- WMo2STe4Se (Cm): rVV10 direction-averaged hole mass m_h (harmonic mean) 1.294 m_e, shear modulus (VRH average) 23.82 GPa, E_VRH 59.54 GPa, max. Γ phonon freq. (computed cell) 347.1 1/cm, ΔE_mix vs. Cm WMo2SSe5 and Cm WMo2STe5 6.863 meV atom⁻¹, ν_H 0.250
- spinel Sn3N4 (Fd-3m): DFT-PBEsol calculated minimum vertical band gap 0.471 eV; vs observed: band gap 1.55 eV (γ, spinel)